| Compound | Space group | System | Functional | Remark | Result |
|---|---|---|---|---|---|
| Ca<sub>5</sub>Mg(11-20) slab | #187 | film 3.8 angstroms in thickness | DFT-HSE06 | - | workfunction 2.80 eV |
| YScSb(100) slab | #129 | film 4.3 angstroms in thickness | DFT-r2SCAN | - | average nearest-neighbor distance 3.038 Å; film thickness measured between the outermost atomic centers 2.239 Å; shortest interatomic contact 3.036 Å |
| SrPt<sub>4</sub>ZnSb | #2 | V<sub>Pt</sub><sup>0</sup> (site 2 of 4), 42-site supercell | DFT-r2SCAN | - | D(E) averaged from about 0.4 eV below to about 0.4 eV above E<sub>F</sub> 0.338 states/eV per atom |
| GaAl<sub>4</sub>P<sub>2</sub>Sb<sub>3</sub> | #44 | Ga<sub>Al</sub><sup>0</sup> (next to 1 P and 3 Sb), 30-site supercell | DFT-PBEsol | - | calculated max. energy gap near E<sub>F</sub> 0.702 eV; calculated HOMO-LUMO energy gap ΔE<sub>HL</sub> 0.702 eV |
| Hf2PtSe4Te2 | Cm | - | PET-OMat-S+D3(BJ) (machine-learned potential) | - | formation energy per atom -0.83 eV atom⁻¹ |
| MnSn(10-11) slab | #191 | film 7.4 angstroms in thickness | MACE-MPA-0 (machine-learned potential) | - | surface energy γ 1.21 J m-2 |
| Zr4BN2 | P21/m | As substituting for N, 1 in 8 | r2SCAN+D3(BJ)-ATM | - | ΔE<sub>sub</sub> 3.42 eV |
| BaAu<sub>2</sub>Al<sub>3</sub>(110) slab | #12 | film 8.4 angstroms in thickness | MS0 | - | workfunction 3.27 eV |
| AgCN<sub>4</sub>H<sub>4</sub> | #2 | Pt<sub>Ag</sub>, 1-in-4 replacement | r2SCAN+D3(BJ) | - | total spin magnetic moment of the cell 1 Bohr magnetons; maximum local spin moment 0.420 Bohr magnetons |
| Cd3HgZn4S8 | Pm | Li substituting for Zn (site 1 of 4), 1 in 8 | SevenNet-0 (machine-learned potential) | - | ΔE<sub>sub</sub> -0.26 eV |
| TiBi<sub>2</sub>FeO<sub>6</sub> | #146 | V<sub>Bi</sub><sup>0</sup> (site 1 of 2), supercell size: 30 atoms, reference: pure elements | DFT-HSE06 | doubtful | formation energy 0.62 eV |
| Nb<sub>2</sub>W<sub>2</sub>Mo<sub>3</sub>C<sub>7</sub> | #156 | P<sub>C</sub> (site 1 of 7), 14.3% P doping | DFT-r2SCAN | - | D(E) averaged from about 0.4 eV below to about 0.4 eV above E<sub>F</sub> 0.321 states/eV per atom |